Calculated properties

crystal	symmetry	system	theory	remark	result
ordered NiGe0.5Si0.5	Pmc21	(010) slab, 16.9 Å film	LDA	-	theoretical band gap E_g 0.00 eV
MgPt2Ni	P4/mmm	neutral Pt-on-Ni antisite, 32-atom cell	r2SCAN	-	mean outward displacement of first-shell atoms from the defect site 0.034 Å; largest displacement magnitude among host-lattice atoms 0.064 Å
Co3Ir2Rh	P3m1	-	r2SCAN	-	formation energy per atom 0.06 eV atom⁻¹
hollandite-type Cr4KO8	-	iron-on-chromium substitution, 25% Fe	HSE06	doubtful: the run may have ended in a false, metastable or unconverged electronic or spin state	net spin magnetization integrated over the cell 9 μ_B; maximum local spin moment 2.419 μ_B